crystal	system	functional	remark	log10 of the site-normalized net reaction rate in s⁻¹ at 150 °C, with competing channels neglected	log10 of the site-normalized net reaction rate in s⁻¹ at 250 °C, with competing channels neglected	log10 of the site-normalized net reaction rate in s⁻¹ at 350 °C, with competing channels neglected	log10 of the site-normalized net reaction rate in s⁻¹ at 450 °C, with competing channels neglected
amorphous SiO2 with 4.1 OH per nm²	reaction O-H* + Ru(PhEt)(Et-chd) → O-Ru(PhEt)(Et-chd·H)* (Ru(PhEt)(Et-chd) = (1-ethyl-1,4-cyclohexadiene)(ethylbenzene)ruthenium), 1.45 nm² cell, gas at 10 Pa	transition-state theory on r2SCAN+rVV10	this method missed its lab check on sticking probabilities; a higher saddle may lie on the way; a lower path may exist; an approximate top, which may be no true saddle; one patch of a glass that a learned potential made; the adsorbed and transition states count from slightly different forms of the surface; the product can fall back, so it assumes a further step that takes 1 s; the slab has a lower form	-0.2	-3.3	-5.4	-7.0